Calculated properties

Task: estimate the HSE06 result for Al₂GaCuPN₅ (space group P1).
Answer: theoretical least direct gap 3.67 eV and theoretical band gap with spin-orbit coupling 3.26 eV